First-principles data

Q: What does ωB97M-V//r2SCAN+rVV10 with a CCSD(T) cluster correction give for the reaction O-H* + SiMe3(NC4H8) → O-SiMe2(NC4H8)* + CH4 (first ligand exchange) on amorphous SiO2 with 4.1 OH/nm² (1.45 nm² simulation cell) (remark: r2SCAN+rVV10 missed its lab check on barriers; a barrierless path may exist; one patch of a glass that a learned potential made; the reference surface relaxed to a lower form)?
A: The transition-state energy relative to the adsorbed state is 1.79 eV, the E_TS − E(separated reactants) is 0.69 eV and the reverse activation barrier measured from the adsorbed final state is 2.66 eV.

Q: What does HSE06-D3(BJ)//r2SCAN+rVV10 give for the reaction SiH2Cl* → SiHCl* + H* (decomposition of an adsorbed fragment; the group's H moves to a surface Si atom that is three or more bonds from its site, and its Si atom bonds to a surface Si atom that is two bonds from its site) at the two atoms of one dimer (Si-SiH2Cl and Si-Cl) on otherwise clean 2×1-reconstructed Si(001) under an in-plane strain of −1.5% (2.29 nm² simulation cell) (remark: r2SCAN+rVV10 missed its lab check on barriers; a lower path may exist)?
A: The E_a is 1.61 eV and the ΔE‡_rev is 2.45 eV.